* Ruddlesden-Popper Ba2PbO4 in I4/mmm, +5.4% shear strain between [001] and [110]: DFT (PBE) (remark: doubtful) static relative permittivity 41.0
* cubic cadmium sulphide in F4̄3m, #216, -0.75% uniaxial strain along [111]: PET-OMat-S (machine-learned potential) E_strain 0.299 meV per atom, uniaxial tensile stress (negative in compression) -0.498 GPa
* La₃AgSiS₇ in P6₃, #173, -1.5% biaxial strain in the (0001) plane: DFT (PBE) E_strain 3.416 meV per atom, average in-plane stress (tensile positive) -1.501 GPa
* Ag4AlGa3O8 in P-3m1: DFT (PBE) volume 12.2 Å³/atom
* GaSbSeTe2 in R3m: PBE+D3(BJ) (remark: without LO-TO splitting) maximum zone-center phonon frequency (no LO-TO splitting) 185 cm-1
* Ir₂PtNiSi₄ in Pm, #6, -2.4% biaxial strain in the (100) plane, other dimensions held: DFT (PBE) (remark: doubtful) E_strain 23.56 meV per atom
* Cu₂NCl in P3m1, #156: PET-OMat-S (machine-learned potential) (remark: without LO-TO splitting) maximum zone-center phonon frequency (no LO-TO splitting) 543 cm-1
* CdSnO₂ in P4mm, #99, on the lattice of CaSnO2: GLLB-SC calculated band gap 1.54 eV